Simulation summary

Cr₂NF (R3̄m, rhombohedral) / GGA-PBEsol (remark: doubtful) / density ρ 5.578 g/cm^3 / average nearest-neighbor distance ⟨dNN⟩ 1.905 Å / a-axis length 2.869 Å / cell length c 17.17 Å / ⟨dNN⟩ (Cr site, 4-fold coordination) 1.911 Å
Cu4GaAl7 (R3m) / MACE-MPA-0 (machine-learned potential) / formation enthalpy -0.2 eV per atom
ZnS (zinc sulphide) (P6₃mc, hexagonal), +1% biaxial strain in the (0001) plane / PET-OMat-S (machine-learned potential) / E(ε) − E(0) 1.852 meV/atom / average in-plane normal stress (+ tensile, − compressive) 1.444 GPa
ordered Sn₀.₅Ge₀.₅C₂ (P3m1, trigonal) / r²SCAN / mean atomic volume 11 Å^3/atom
Ga₅AlN₆ (R3, rhombohedral) / GGA-PBEsol / aggregate shear-wave velocity VS 4.379 km s⁻¹ / θD from the mean sound velocity 647.3 K
LiAg2Al (Fm-3m) / optB88-vdW / formation enthalpy -0.3 eV per atom
In2AlP2As (P3m1) / PBE+D4 / mean atomic volume 25 Å^3/atom
Ti₄B₃C (Pm, monoclinic), +1.6% biaxial strain in the (001) plane / GGA-PBE / first-shell B bond distance (max.) 1.797 Å / out-of-plane strain normal to (001) -0.765 %